Relaxed structures from a DFT study of Mo on Al's site in In3AlAs4 (P-43m)

They can include metastable forms and reference structures, such as a clean host or a free molecule. Learned potentials proposed many of the starting structures, and made any amorphous part.

A periodic cell (Al11As48In36Mo, atomic moments summing to 2.4 μB), relaxed in r2SCAN+rVV10:
96
Lattice="5.9727 11.9455 5.9727 5.9727 5.9727 -11.9455 -5.9727 11.9455 -5.9727" pbc="T T T"
In 2.985 11.944 -14.93
In 0.008 14.911 -14.914
In 2.989 23.891 -14.927
As 1.433 16.482 -13.367
As 4.543 25.326 -13.37
In 2.918 9.027 -11.94
Al -0.026 11.968 -11.928
In 2.988 14.923 -11.938
Al 0.004 17.918 -11.947
In 2.983 20.91 -11.94
As 4.547 10.514 -10.521
As 1.431 13.367 -10.503
As -1.419 16.485 -10.515
As 4.55 16.487 -10.516
As 1.429 19.346 -10.512
As 7.386 19.362 -10.529
As 4.538 22.473 -10.52
In 0.006 8.958 -8.959
In 5.98 8.952 -8.972
In 2.992 11.933 -8.954
In 0.006 14.933 -8.951
In 5.976 14.928 -8.957
In 2.986 17.913 -8.96
In 8.932 17.927 -8.976
In 5.957 20.915 -8.96
In 2.979 23.893 -8.954
In -2.989 11.936 -8.941
As 4.548 7.397 -7.407
As 1.432 10.51 -7.393
As 7.4 10.514 -7.402
As -1.425 13.372 -7.394
As 4.543 13.374 -7.402
As 1.429 16.494 -7.39
As 7.401 16.493 -7.397
As 4.536 19.351 -7.401
As 10.42 19.469 -7.45
As 1.421 22.466 -7.395
As 7.351 22.506 -7.408
As 4.524 25.32 -7.389
In 2.982 2.985 -5.96
Al 0.026 5.975 -5.984
In -2.934 8.911 -5.959
In 2.995 8.955 -5.971
Al 0.006 11.944 -5.968
Al 5.975 11.949 -5.977
In -2.988 14.927 -5.964
In 2.988 14.932 -5.972
In 8.963 14.939 -5.968
Al -0.001 17.924 -5.968
Al 5.97 17.925 -5.976
In 2.981 20.911 -5.97
As -4.557 13.323 -4.561
As 4.548 16.491 -4.55
As 1.444 7.392 -4.537
As -1.409 10.505 -4.538
As 4.552 10.52 -4.545
As 1.435 13.372 -4.539
As 7.402 13.379 -4.541
As -1.426 16.489 -4.54
As 10.567 16.488 -4.549
As 7.404 19.345 -4.545
As 1.429 19.352 -4.536
As 4.541 22.458 -4.535
In -0.006 3.029 -3.017
In 2.997 5.96 -2.979
In 0.016 8.95 -2.979
In 5.972 8.961 -2.984
In -2.972 11.931 -2.981
In 2.989 11.939 -2.984
In 0.008 14.937 -2.985
In 5.973 14.938 -2.988
In 2.99 17.916 -2.992
In 8.971 17.91 -2.999
In 0.009 20.912 -2.97
As 1.429 4.54 -1.422
As -1.428 7.396 -1.428
As 4.545 7.403 -1.424
As 1.436 10.513 -1.416
As -1.427 13.381 -1.426
As 4.545 13.377 -1.429
As 1.427 16.499 -1.428
As 7.415 16.483 -1.433
As 4.574 19.322 -1.445
As 1.469 22.425 -1.369
Al 0.001 5.971 0
In 2.995 8.957 0.014
Al -0.003 11.948 -0.003
Al 5.97 11.953 0.006
In 2.988 14.941 -0.008
Al 0 17.926 0.002
As 1.431 7.395 1.433
As 4.551 10.524 1.444
As 7.399 13.37 1.446
As 4.542 16.519 1.4
As 1.433 19.344 1.432
Mo 5.909 11.994 5.872

A periodic cell (Al5As24In18Mo, charge +2, net moment 1 μB), relaxed in HSE06:
48
Lattice="-5.9727 -5.9727 5.9727 -5.9727 5.9727 5.9727 -5.9727 0 -11.9455" pbc="T T T"
As -10.506 -1.447 -7.404
As -7.388 1.425 -7.414
In -8.911 -2.974 -6.009
Al -5.972 -0.003 -5.964
In -8.93 2.961 -5.945
As -10.547 -4.544 -4.564
As -10.502 1.413 -4.555
As -13.318 4.537 -4.57
As -7.396 -1.436 -4.541
As -4.549 1.444 -4.547
In -11.965 -2.952 -2.963
In -8.935 -0.001 -2.984
In -3.029 -0.034 -3.019
In -11.878 2.956 -2.966
In -5.982 2.989 -2.995
As -10.492 -1.428 -1.437
As -4.553 -1.423 -1.418
As -13.366 1.416 -1.443
As -7.399 1.44 -1.436
As -10.511 4.561 -1.429
In -8.957 -2.999 -0.007
Al -11.919 0 -0.012
Al -5.996 0.001 -0.002
In -8.956 2.983 -0.008
As -13.361 -1.421 1.405
As -7.419 -1.43 1.423
As -10.513 1.439 1.42
As -4.55 1.421 1.426
As -7.406 4.562 1.417
In -5.943 -2.952 2.944
In -6.03 2.964 2.95
In -14.89 -0.034 3.004
In -8.977 -0.002 2.969
In -3.008 0.029 3.003
In -11.933 2.987 2.978
As -7.364 -4.543 4.547
As -10.52 -1.431 4.527
As -13.366 1.443 4.532
As -7.405 1.413 4.534
As -4.602 4.549 4.564
In -8.98 2.955 5.927
Mo -5.977 -5.961 5.971
In -9.001 -2.972 5.991
Al -11.944 -0.002 5.953
Al -5.966 0.001 5.961
As -7.4 -1.442 7.385
As -10.523 1.421 7.403
In -8.927 0.023 8.921

A periodic cell (Al5As24In18Mo, charge +1, net moment 2 μB), relaxed in HSE06:
48
Lattice="-5.9727 -5.9727 5.9727 -5.9727 5.9727 5.9727 -5.9727 0 -11.9455" pbc="T T T"
In -8.975 0.026 -8.938
As -10.517 -1.427 -7.398
As -7.397 1.437 -7.402
In -8.935 -2.965 -5.994
Al -5.972 0.003 -5.965
In -8.949 2.974 -5.948
As -10.517 -4.536 -4.541
As -7.4 -1.427 -4.538
As -10.511 1.422 -4.54
As -4.543 1.439 -4.543
In -11.963 -2.957 -2.969
In -8.949 0 -2.982
In -3.01 -0.022 -3.005
In -11.908 2.975 -2.969
In -5.976 2.986 -2.987
As -10.505 -1.426 -1.428
As -4.554 -1.426 -1.427
As -13.375 1.432 -1.434
As -7.4 1.434 -1.432
As -10.513 4.553 -1.421
In -8.959 -2.993 -0.004
Al -11.939 0.003 -0.003
Al -5.982 0.004 0.001
Mo -0.007 0.007 0.006
In -8.959 2.979 -0.003
As -13.366 -1.426 1.424
As -7.415 -1.428 1.425
As -10.516 1.433 1.428
As -4.546 1.433 1.432
As -7.408 4.552 1.419
In -5.955 -2.957 2.964
In -14.909 -0.023 3.001
In -8.968 -0.001 2.979
In -11.942 2.985 2.981
In -6.01 2.978 2.967
As -7.401 -4.536 4.538
As -10.52 -1.426 4.535
As -13.375 1.438 4.538
As -7.407 1.423 4.537
As -4.552 4.55 4.546
In -8.974 2.97 5.943
In -8.984 -2.966 5.99
Al -11.949 0.001 5.963
Al -5.974 0.008 5.973
As -7.405 -1.425 7.399
As -10.525 1.434 7.402
As -7.406 4.538 7.406
In -8.946 0.027 8.936

A periodic cell (Al5As24In18Mo, net moment 3 μB), relaxed in HSE06:
48
Lattice="-5.9727 -5.9727 5.9727 -5.9727 5.9727 5.9727 -5.9727 0 -11.9455" pbc="T T T"
As -10.553 -1.451 -7.362
As -7.392 1.421 -7.422
In -8.937 -2.99 -5.983
Al -5.961 0.006 -5.979
In -8.92 2.985 -5.987
As -10.507 -4.567 -4.582
As -7.403 -1.417 -4.552
As -10.512 1.464 -4.553
As -4.539 1.445 -4.543
In -14.843 0.012 -3.058
In -11.932 -3.008 -3.012
In -5.98 -2.976 -2.993
In -8.966 0.014 -3.001
In -3.006 0.003 -2.981
In -11.947 3.021 -2.997
As -16.364 -1.407 -1.509
As -10.515 -1.431 -1.449
As -4.562 -1.424 -1.428
As -13.355 1.441 -1.446
As -7.406 1.436 -1.439
As -10.5 4.552 -1.436
In -8.96 -2.972 -0.003
Al -11.933 0.008 -0.009
Al -5.989 0.006 0.009
In -8.959 2.986 -0.002
As -13.358 -1.425 1.426
As -7.406 -1.435 1.449
As -10.512 1.436 1.437
As -4.566 1.441 1.443
As -7.421 4.553 1.435
As -1.556 -1.406 1.509
In -11.938 -2.975 2.99
In -5.985 -3.009 3.01
In -14.914 0.001 2.978
In -8.953 0.013 2.998
In -5.972 3.02 2.993
In -3.077 0.013 3.056
As -13.382 1.445 4.539
As -7.415 -4.566 4.581
As -10.52 -1.413 4.551
As -7.407 1.464 4.55
In -8.985 -2.988 5.977
Al -11.962 0.008 5.979
Al -5.975 0.02 5.973
In -8.998 2.986 5.984
Mo -5.974 5.85 5.972
As -7.368 -1.452 7.361
As -10.527 1.421 7.421

A periodic cell (Al5As24In18Mo, charge -1), relaxed in HSE06:
48
Lattice="-5.9727 -5.9727 5.9727 -5.9727 5.9727 5.9727 -5.9727 0 -11.9455" pbc="T T T"
As -7.398 1.422 -7.429
In -8.976 -2.995 -5.965
Al -5.974 -0.01 -5.999
In -8.969 2.968 -6.014
As -10.54 -4.57 -4.569
As -7.405 -1.429 -4.557
As -4.55 1.419 -4.56
As -10.523 1.424 -4.55
In -11.927 -2.99 -3.009
In -5.985 -2.991 -2.994
In -8.971 -0.01 -3.001
In -2.99 0.009 -2.99
In -11.978 2.972 -2.997
In -5.975 2.98 -2.998
As -10.527 -1.426 -1.427
As -4.543 -1.45 -1.444
As -13.393 1.419 -1.428
As -7.408 1.421 -1.446
As -10.515 4.527 -1.449
In -8.969 -2.992 -0.011
Al -11.97 -0.009 0.006
Al -5.968 -0.009 -0.022
In -8.969 2.974 -0.011
As -13.392 -1.453 1.428
As -7.411 -1.427 1.409
As -1.447 -1.438 1.423
As -10.526 1.421 1.429
As -4.545 1.419 1.413
As -7.421 4.524 1.429
In -6.009 -2.99 2.989
In -14.944 0.009 2.968
In -8.965 -0.01 2.982
In -3 -0.025 2.982
In -5.956 2.975 2.982
As -10.532 -1.428 4.539
As -4.559 -1.436 4.541
As -13.388 1.421 4.538
As -7.415 1.425 4.533
As -4.554 4.544 4.541
As -7.397 -4.569 4.55
In -8.962 -2.997 5.944
Al -11.967 -0.01 5.981
Al -5.986 -0.006 5.966
In -8.972 2.964 5.996
Mo -5.988 5.95 5.969
As -7.41 -1.439 7.389
As -10.542 1.419 7.413
In -8.966 -0.025 8.949

A periodic cell (Al5As24In18Mo, charge +3), relaxed in HSE06:
48
Lattice="-5.9727 -5.9727 5.9727 -5.9727 5.9727 5.9727 -5.9727 0 -11.9455" pbc="T T T"
In -8.996 0.06 -8.916
As -10.508 -1.445 -7.4
As -7.394 1.432 -7.398
In -8.906 -2.954 -6.008
Al -5.979 -0.002 -5.943
In -8.928 2.954 -5.911
As -10.557 -4.567 -4.576
As -13.304 4.601 -4.595
As -7.399 -1.438 -4.52
As -10.515 1.416 -4.548
As -4.554 1.45 -4.538
In -8.941 0.003 -2.978
In -3.047 -0.043 -3.024
In -5.993 2.986 -2.99
In -11.989 -2.941 -2.948
In -11.858 2.949 -2.938
As -10.486 -1.436 -1.439
As -4.555 -1.415 -1.407
As -13.374 1.425 -1.432
As -7.406 1.44 -1.431
As -10.516 4.57 -1.417
In -8.963 -3.005 -0.001
Al -11.911 0.001 -0.013
Al -6.012 -0.004 0.011
In -8.957 2.976 -0.002
As -13.366 -1.409 1.407
As -7.435 -1.441 1.44
As -10.509 1.44 1.428
As -4.552 1.424 1.428
As -7.407 4.573 1.418
In -5.929 -2.944 2.945
In -6.057 2.954 2.932
In -14.88 -0.043 3.023
In -8.979 0.001 2.977
In -11.929 2.981 2.983
As -10.525 -1.434 4.521
As -7.399 1.417 4.54
As -13.369 1.451 4.536
As -7.364 -4.573 4.58
As -4.619 4.61 4.594
Al -11.944 0.001 5.945
In -8.992 2.946 5.905
Mo -5.975 -5.953 5.976
In -9.017 -2.954 6.006
Al -5.968 -0.002 5.967
As -7.406 -1.439 7.389
As -10.525 1.427 7.403
In -8.915 0.055 8.908

A periodic cell (Al5As24In18Mo, charge -3), relaxed in HSE06:
48
Lattice="-5.9727 -5.9727 5.9727 -5.9727 5.9727 5.9727 -5.9727 0 -11.9455" pbc="T T T"
As -7.37 1.422 -7.449
As -10.552 -1.456 -7.347
Al -5.95 0.029 -5.986
In -8.922 2.99 -6.045
Mo -11.959 5.712 -5.953
In -9.008 -3.033 -5.89
As -10.609 -4.711 -4.667
As -7.409 -1.374 -4.562
As -10.524 1.484 -4.556
As -4.512 1.463 -4.55
In -11.851 -3.04 -3.07
In -6.003 -2.928 -2.982
In -14.859 -0.025 -3.044
In -8.979 0.044 -3.002
In -12 3.013 -2.97
In -2.965 0.058 -2.943
As -16.399 -1.394 -1.487
As -7.389 1.458 -1.456
As -10.539 -1.386 -1.436
As -4.557 -1.417 -1.417
As -13.387 1.439 -1.407
As -10.496 4.553 -1.433
In -8.96 -2.905 -0.007
Al -11.95 0.029 0.01
Al -5.976 0.026 -0.002
In -8.96 2.991 -0.002
As -13.363 -1.427 1.421
As -7.389 -1.392 1.439
As -4.537 1.449 1.402
As -7.428 4.553 1.433
As -1.545 -1.424 1.514
As -10.531 1.462 1.457
In -14.955 0.045 2.936
In -11.914 -2.937 2.982
In -8.947 0.044 3.001
In -3.068 -0.01 3.035
In -5.915 3.025 2.977
In -6.047 -3.031 3.058
As -13.41 1.461 4.537
As -7.277 -4.715 4.647
As -10.511 -1.38 4.562
As -7.396 1.482 4.553
In -8.894 -3.043 5.871
Al -11.977 0.027 5.979
Al -5.977 0 5.975
In -9.003 2.982 6.031
As -7.362 -1.469 7.347
As -10.553 1.418 7.44

A periodic cell (Al5As24In18Mo, charge -2, net moment 1 μB), relaxed in HSE06:
48
Lattice="-5.9727 -5.9727 5.9727 -5.9727 5.9727 5.9727 -5.9727 0 -11.9455" pbc="T T T"
As -7.385 1.421 -7.442
Al -5.963 0.007 -5.999
In -8.944 2.981 -6.036
In -8.993 -3.015 -5.936
As -10.577 -4.626 -4.621
As -7.408 -1.406 -4.565
As -4.535 1.437 -4.556
As -10.524 1.459 -4.555
In -11.892 -3.013 -3.039
In -5.996 -2.962 -2.989
In -8.975 0.018 -3.008
In -2.974 0.044 -2.964
In -11.995 2.995 -2.987
As -16.438 -1.407 -1.469
As -7.401 1.439 -1.451
As -10.53 -1.406 -1.434
As -4.55 -1.432 -1.437
As -13.388 1.426 -1.419
As -10.505 4.541 -1.447
In -8.966 -2.955 -0.01
Al -11.962 0.007 0.01
Al -5.972 0.007 -0.013
In -8.966 2.985 -0.008
As -13.382 -1.439 1.43
As -7.402 -1.413 1.424
As -10.528 1.44 1.441
As -4.544 1.433 1.409
As -7.428 4.539 1.434
As -1.512 -1.429 1.475
In -14.953 0.04 2.949
In -11.931 -2.966 2.977
In -6.027 -3.011 3.025
In -8.953 0.018 2.993
In -3.041 -0.022 3.012
In -5.934 3.004 2.982
As -13.395 1.438 4.54
As -7.408 1.459 4.545
As -7.342 -4.628 4.604
As -10.522 -1.406 4.55
As -4.576 -1.442 4.573
In -8.932 -3.017 5.913
Al -11.972 0.005 5.985
Al -5.983 0.002 5.971
In -8.995 2.975 6.018
Mo -5.988 5.829 5.979
As -7.382 -1.45 7.364
As -10.549 1.415 7.429
In -8.921 -0.03 8.921

A periodic cell (Al5As24In18Mo, charge -2, net moment 5 μB), relaxed in HSE06:
48
Lattice="-5.9727 -5.9727 5.9727 -5.9727 5.9727 5.9727 -5.9727 0 -11.9455" pbc="T T T"
As -7.384 1.392 -7.459
Al -5.956 0.006 -6.021
In -8.94 2.95 -6.043
In -8.963 -2.98 -5.935
As -7.379 -1.391 -4.559
As -10.523 1.447 -4.554
As -4.556 1.447 -4.586
As -10.473 -4.501 -4.502
In -11.903 -2.977 -2.994
In -5.99 -2.965 -2.978
In -14.92 -0.064 -2.986
In -8.976 0.014 -3.011
In -2.996 0.045 -3.003
In -12.008 2.954 -2.969
As -7.403 1.445 -1.461
As -10.508 4.523 -1.456
As -10.532 -1.383 -1.412
As -4.523 -1.442 -1.443
As -13.402 1.395 -1.391
In -8.966 -2.947 -0.007
Al -11.971 0.002 0.04
Al -5.963 0.003 -0.047
In -8.967 2.981 -0.008
As -13.409 -1.445 1.433
As -7.4 -1.384 1.402
As -10.529 1.446 1.45
As -4.528 1.397 1.38
As -7.423 4.52 1.443
In -11.941 -2.966 2.967
In -6.023 -2.976 2.982
In -3.012 -0.064 2.974
In -14.932 0.046 2.989
In -8.956 0.015 2.998
In -5.921 2.956 2.959
As -7.453 -4.502 4.487
As -10.551 -1.392 4.547
As -7.407 1.447 4.542
As -4.496 4.47 4.485
As -4.569 -1.445 4.56
As -13.375 1.447 4.576
In -8.965 -2.981 5.919
Al -11.976 0.004 6.01
Al -5.981 -0.007 5.969
In -8.995 2.948 6.028
Mo -5.985 5.938 5.974
As -7.39 -1.447 7.377
As -10.548 1.391 7.448
As -7.47 4.461 7.455

A periodic cell (Al5As24In18Mo, charge -1, net moment 2 μB), relaxed in HSE06:
48
Lattice="-5.9727 -5.9727 5.9727 -5.9727 5.9727 5.9727 -5.9727 0 -11.9455" pbc="T T T"
As -10.548 -1.447 -7.366
As -7.386 1.423 -7.432
In -8.955 -3.001 -5.96
Al -5.96 0.013 -5.988
In -8.936 2.985 -6.017
As -10.517 -4.587 -4.585
As -7.403 -1.406 -4.558
As -10.515 1.461 -4.552
As -4.534 1.446 -4.544
In -11.905 -3.01 -3.022
In -5.986 -2.964 -2.993
In -14.867 -0.012 -3.037
In -8.967 0.02 -2.999
In -2.994 0.01 -2.977
In -11.979 3.01 -2.999
As -16.405 -1.391 -1.477
As -10.52 -1.416 -1.438
As -4.552 -1.432 -1.426
As -13.367 1.432 -1.433
As -7.4 1.443 -1.441
As -10.507 4.545 -1.441
In -8.96 -2.961 -0.003
Al -11.945 0.01 0.003
Al -5.977 0.01 -0.001
In -8.96 2.992 -0.003
As -13.369 -1.434 1.425
As -7.4 -1.419 1.437
As -10.517 1.443 1.439
As -4.553 1.436 1.431
As -7.415 4.544 1.439
As -1.525 -1.403 1.486
In -11.932 -2.965 2.988
In -6.008 -3.009 3.017
In -14.925 0.008 2.973
In -8.951 0.019 2.996
In -3.055 -0.008 3.035
In -5.939 3.016 2.999
As -13.385 1.446 4.539
As -7.404 1.462 4.549
As -7.397 -4.588 4.579
As -10.517 -1.404 4.554
In -8.962 -3.002 5.951
Al -11.963 0.012 5.986
Al -5.977 0.012 5.974
In -8.987 2.982 6.012
Mo -5.979 5.873 5.978
As -7.373 -1.451 7.366
As -10.534 1.418 7.429

A periodic cell (Al5As24In18Mo, charge -1, net moment 4 μB), relaxed in HSE06:
48
Lattice="-5.9727 -5.9727 5.9727 -5.9727 5.9727 5.9727 -5.9727 0 -11.9455" pbc="T T T"
As -7.424 1.426 -7.426
Al -5.988 0.007 -6.01
In -8.95 3.017 -6.01
In -8.96 -3.026 -5.948
As -7.407 -1.418 -4.562
As -10.522 1.474 -4.555
As -4.582 1.458 -4.597
As -10.435 -4.583 -4.462
In -3.049 0.016 -3.055
In -11.909 -3.017 -2.994
In -5.984 -2.968 -2.986
In -14.848 -0.026 -3.049
In -8.972 0.02 -3.015
In -11.975 3.015 -2.982
As -7.404 1.438 -1.452
As -10.519 -1.407 -1.44
As -4.545 -1.422 -1.443
As -13.363 1.419 -1.429
As -10.504 4.54 -1.429
In -8.961 -2.954 -0.002
Al -11.943 0.006 0.015
Al -5.979 0.005 -0.014
In -8.96 2.978 -0.003
As -13.375 -1.424 1.441
As -7.401 -1.41 1.439
As -10.515 1.439 1.45
As -4.557 1.42 1.426
As -7.416 4.538 1.426
As -1.521 -1.404 1.52
In -11.934 -2.968 2.984
In -6.007 -3.019 2.991
In -8.947 0.02 3.012
In -3.073 -0.025 3.047
In -5.944 3.015 2.979
In -14.869 0.017 3.051
As -7.484 -4.583 4.459
As -4.59 -1.476 4.589
As -10.514 -1.416 4.56
As -13.338 1.459 4.596
As -7.398 1.474 4.552
In -8.959 -3.024 5.942
Al -11.934 0.007 6.009
Al -5.975 0.01 5.973
In -8.969 3.017 6.005
Mo -5.977 5.942 5.974
As -7.358 -1.477 7.356
As -10.495 1.426 7.423
As -10.43 -1.4 10.426

A periodic cell (Al5As24In18Mo, net moment 1 μB), relaxed in HSE06:
48
Lattice="-5.9727 -5.9727 5.9727 -5.9727 5.9727 5.9727 -5.9727 0 -11.9455" pbc="T T T"
As -7.392 1.436 -7.415
As -10.523 4.549 -7.393
In -8.951 -2.974 -5.974
Al -5.968 0.007 -5.978
In -8.957 2.976 -5.981
As -10.515 -4.543 -4.546
As -7.399 -1.418 -4.546
As -10.512 1.429 -4.541
As -4.539 1.438 -4.543
In -11.935 -2.97 -2.985
In -5.975 -2.98 -2.993
In -8.956 0.003 -2.986
In -2.997 -0.01 -2.995
In -11.944 2.98 -2.985
As -10.512 -1.418 -1.423
As -4.544 -1.435 -1.43
As -13.381 1.433 -1.428
As -7.4 1.436 -1.435
As -10.513 4.543 -1.432
In -8.96 -2.985 -0.004
Al -11.951 0.006 0.005
Al -5.97 0.007 -0.005
Mo -0.008 0.007 0.005
In -8.959 2.986 -0.003
As -13.375 -1.437 1.428
As -7.407 -1.421 1.419
As -10.516 1.436 1.432
As -4.539 1.435 1.427
As -7.406 4.542 1.43
In -11.942 -2.98 2.988
In -5.983 -2.969 2.981
In -14.922 -0.011 2.99
In -8.962 0.002 2.982
In -2.993 0.008 2.994
In -5.973 2.984 2.984
As -7.404 -4.542 4.542
As -10.52 -1.417 4.542
As -4.543 -1.427 4.542
As -13.38 1.438 4.537
As -7.407 1.429 4.538
In -8.968 -2.975 5.968
Al -11.953 0.006 5.975
Al -5.975 0.004 5.974
In -8.967 2.972 5.975
As -7.407 -1.427 7.404
As -10.529 1.433 7.414
As -7.407 4.538 7.4
In -8.956 0.008 8.951

A periodic cell (Al5As24In18Mo, charge +2, net moment 1 μB), relaxed in DD-RSH-CAM:
48
Lattice="-5.9727 -5.9727 5.9727 -5.9727 5.9727 5.9727 -5.9727 0 -11.9455" pbc="T T T"
As -10.506 -1.447 -7.404
As -7.388 1.425 -7.414
In -8.911 -2.974 -6.009
Al -5.972 -0.003 -5.964
In -8.93 2.961 -5.945
As -10.547 -4.544 -4.564
As -10.502 1.413 -4.555
As -13.318 4.537 -4.57
As -7.396 -1.436 -4.541
As -4.549 1.444 -4.547
In -11.965 -2.952 -2.963
In -8.935 -0.001 -2.984
In -3.029 -0.034 -3.019
In -11.878 2.956 -2.966
In -5.982 2.989 -2.995
As -10.492 -1.428 -1.437
As -4.553 -1.423 -1.418
As -13.366 1.416 -1.443
As -7.399 1.44 -1.436
As -10.511 4.561 -1.429
In -8.957 -2.999 -0.007
Al -11.919 0 -0.012
Al -5.996 0.001 -0.002
In -8.956 2.983 -0.008
As -13.361 -1.421 1.405
As -7.419 -1.43 1.423
As -10.513 1.439 1.42
As -4.55 1.421 1.426
As -7.406 4.562 1.417
In -5.943 -2.952 2.944
In -6.03 2.964 2.95
In -14.89 -0.034 3.004
In -8.977 -0.002 2.969
In -3.008 0.029 3.003
In -11.933 2.987 2.978
As -7.364 -4.543 4.547
As -10.52 -1.431 4.527
As -13.366 1.443 4.532
As -7.405 1.413 4.534
As -4.602 4.549 4.564
In -8.98 2.955 5.927
Mo -5.977 -5.961 5.971
In -9.001 -2.972 5.991
Al -11.944 -0.002 5.953
Al -5.966 0.001 5.961
As -7.4 -1.442 7.385
As -10.523 1.421 7.403
In -8.927 0.023 8.921

A periodic cell (Al5As24In18Mo, charge +1, net moment 2 μB), relaxed in DD-RSH-CAM:
48
Lattice="-5.9727 -5.9727 5.9727 -5.9727 5.9727 5.9727 -5.9727 0 -11.9455" pbc="T T T"
In -8.975 0.026 -8.938
As -10.517 -1.427 -7.398
As -7.397 1.437 -7.402
In -8.935 -2.965 -5.994
Al -5.972 0.003 -5.965
In -8.949 2.974 -5.948
As -10.517 -4.536 -4.541
As -7.4 -1.427 -4.538
As -10.511 1.422 -4.54
As -4.543 1.439 -4.543
In -11.963 -2.957 -2.969
In -8.949 0 -2.982
In -3.01 -0.022 -3.005
In -11.908 2.975 -2.969
In -5.976 2.986 -2.987
As -10.505 -1.426 -1.428
As -4.554 -1.426 -1.427
As -13.375 1.432 -1.434
As -7.4 1.434 -1.432
As -10.513 4.553 -1.421
In -8.959 -2.993 -0.004
Al -11.939 0.003 -0.003
Al -5.982 0.004 0.001
Mo -0.007 0.007 0.006
In -8.959 2.979 -0.003
As -13.366 -1.426 1.424
As -7.415 -1.428 1.425
As -10.516 1.433 1.428
As -4.546 1.433 1.432
As -7.408 4.552 1.419
In -5.955 -2.957 2.964
In -14.909 -0.023 3.001
In -8.968 -0.001 2.979
In -11.942 2.985 2.981
In -6.01 2.978 2.967
As -7.401 -4.536 4.538
As -10.52 -1.426 4.535
As -13.375 1.438 4.538
As -7.407 1.423 4.537
As -4.552 4.55 4.546
In -8.974 2.97 5.943
In -8.984 -2.966 5.99
Al -11.949 0.001 5.963
Al -5.974 0.008 5.973
As -7.405 -1.425 7.399
As -10.525 1.434 7.402
As -7.406 4.538 7.406
In -8.946 0.027 8.936

A periodic cell (Al5As24In18Mo, charge -1), relaxed in DD-RSH-CAM:
48
Lattice="-5.9727 -5.9727 5.9727 -5.9727 5.9727 5.9727 -5.9727 0 -11.9455" pbc="T T T"
As -7.394 1.419 -7.428
In -8.977 -2.995 -5.965
Al -5.973 -0.01 -6.001
In -8.969 2.967 -6.016
As -10.541 -4.571 -4.571
As -7.402 -1.426 -4.561
As -10.526 1.423 -4.553
As -4.553 1.416 -4.563
In -11.925 -2.99 -3.009
In -5.985 -2.991 -2.994
In -8.972 -0.01 -3.001
In -2.99 0.01 -2.99
In -11.98 2.972 -2.997
In -5.975 2.98 -2.998
As -10.53 -1.423 -1.423
As -4.545 -1.448 -1.442
As -13.391 1.415 -1.425
As -7.405 1.418 -1.444
As -10.518 4.529 -1.447
In -8.969 -2.992 -0.011
Al -11.971 -0.009 0.007
Al -5.967 -0.009 -0.022
In -8.969 2.974 -0.011
As -13.39 -1.451 1.425
As -7.408 -1.424 1.405
As -1.445 -1.436 1.421
As -10.528 1.418 1.426
As -4.547 1.416 1.411
As -7.418 4.526 1.428
In -6.01 -2.989 2.989
In -14.945 0.011 2.968
In -8.964 -0.01 2.983
In -2.999 -0.026 2.982
In -5.954 2.975 2.982
As -10.535 -1.425 4.543
As -4.562 -1.434 4.544
As -13.385 1.418 4.541
As -7.412 1.424 4.536
As -4.556 4.546 4.543
As -7.396 -4.57 4.552
In -8.962 -2.997 5.943
Al -11.967 -0.01 5.982
Al -5.986 -0.006 5.966
In -8.972 2.964 5.998
Mo -5.988 5.951 5.969
As -7.407 -1.436 7.387
As -10.545 1.415 7.412
In -8.967 -0.026 8.949

A periodic cell (Al5As24In18Mo, charge +3), relaxed in DD-RSH-CAM:
48
Lattice="-5.9727 -5.9727 5.9727 -5.9727 5.9727 5.9727 -5.9727 0 -11.9455" pbc="T T T"
In -8.994 0.057 -8.918
As -10.51 -1.443 -7.396
As -7.391 1.428 -7.396
In -8.908 -2.957 -6.006
Al -5.98 -0.002 -5.943
In -8.931 2.956 -5.916
As -10.562 -4.572 -4.581
As -10.519 1.416 -4.552
As -13.299 4.605 -4.599
As -7.396 -1.436 -4.522
As -4.558 1.447 -4.54
In -8.942 0.004 -2.979
In -3.045 -0.04 -3.021
In -5.995 2.987 -2.991
In -11.988 -2.943 -2.95
In -11.862 2.951 -2.939
As -10.488 -1.433 -1.437
As -4.556 -1.411 -1.402
As -13.373 1.421 -1.429
As -7.404 1.438 -1.428
As -10.52 4.574 -1.415
In -8.963 -3.006 -0.001
Al -11.911 0.001 -0.014
Al -6.013 -0.004 0.012
In -8.957 2.978 -0.002
As -13.365 -1.406 1.402
As -7.433 -1.439 1.438
As -10.512 1.437 1.424
As -4.554 1.42 1.426
As -7.404 4.578 1.417
In -5.931 -2.946 2.947
In -6.053 2.955 2.934
In -14.882 -0.04 3.021
In -8.978 0.002 2.978
In -11.926 2.982 2.984
As -10.528 -1.432 4.523
As -13.365 1.449 4.538
As -7.395 1.416 4.544
As -7.358 -4.578 4.585
As -4.624 4.615 4.598
Al -11.943 0.001 5.944
In -8.989 2.947 5.91
Mo -5.975 -5.952 5.976
In -9.015 -2.956 6.004
Al -5.968 -0.003 5.966
As -7.403 -1.437 7.385
As -10.528 1.423 7.402
In -8.917 0.051 8.909

A periodic cell (Al5As24In18Mo, charge -3), relaxed in DD-RSH-CAM:
48
Lattice="-5.9727 -5.9727 5.9727 -5.9727 5.9727 5.9727 -5.9727 0 -11.9455" pbc="T T T"
As -7.366 1.418 -7.447
As -10.551 -1.455 -7.347
Al -5.947 0.029 -5.987
In -8.923 2.989 -6.047
Mo -11.961 5.716 -5.952
In -9.008 -3.034 -5.888
As -10.611 -4.711 -4.666
As -7.407 -1.372 -4.568
As -10.527 1.482 -4.561
As -4.514 1.462 -4.553
In -11.852 -3.041 -3.07
In -6.003 -2.927 -2.984
In -14.861 -0.023 -3.041
In -8.981 0.042 -3.003
In -11.999 3.014 -2.971
In -2.967 0.059 -2.942
As -16.403 -1.39 -1.482
As -7.387 1.453 -1.454
As -10.546 -1.386 -1.435
As -4.559 -1.416 -1.415
As -13.385 1.439 -1.403
As -10.497 4.555 -1.433
In -8.959 -2.903 -0.008
Al -11.951 0.028 0.01
Al -5.976 0.025 -0.003
In -8.96 2.989 -0.001
As -13.361 -1.426 1.419
As -7.382 -1.392 1.438
As -4.54 1.448 1.398
As -7.428 4.556 1.433
As -1.541 -1.422 1.51
As -10.534 1.457 1.455
In -14.953 0.046 2.936
In -11.913 -2.936 2.984
In -8.944 0.042 3.002
In -3.067 -0.008 3.032
In -5.915 3.026 2.979
In -6.046 -3.031 3.058
As -13.407 1.459 4.54
As -7.277 -4.714 4.645
As -10.512 -1.378 4.568
As -7.391 1.48 4.557
In -8.894 -3.044 5.869
Al -11.978 0.026 5.98
Al -5.977 -0.002 5.975
In -9.003 2.982 6.032
As -7.362 -1.468 7.347
As -10.556 1.414 7.438
